Simulation summary

Calculations on a Ga atom (with a share of the trapped electrons; neighbours O at 1.84, 1.95 and 2.05 Å; nearest metal Zn at 2.45 Å; 1.38 Å from the defect) at an O vacancy (charge 0; the missing O was bonded to 1 Ga and 3 Zn; nearest metals Zn at 1.2 Å, Ga at 1.4 Å, Zn at 3.0 Å, Zn at 3.2 Å and Ga at 3.2 Å) in amorphous In-Ga-Zn oxide (In:Ga:Zn = 1:3:2) with LAK on r²SCAN geometries (remark: such values missed their lab check; a learned potential made the glass; includes a lasting rearrangement of the glass) yield a nuclear quadrupole coupling constant C_Q of ⁷¹Ga of -31.0 MHz and an asymmetry parameter η of the electric field gradient tensor of 0.44.

With LAK on r²SCAN geometries, we obtain for a Ga atom (bonded to 4 O; 3.94 Å from the defect) at an O vacancy (charge +2; the missing O was bonded to 3 In; nearest metals In at 2.3 Å, In at 2.6 Å, Ga at 2.9 Å, In at 3.3 Å and Ga at 3.4 Å) in amorphous indium-gallium oxide (2:1 In:Ga) (remark: such values missed their lab check; a learned potential made the glass) a nuclear quadrupole coupling constant C_Q of ⁷¹Ga of -17.3 MHz.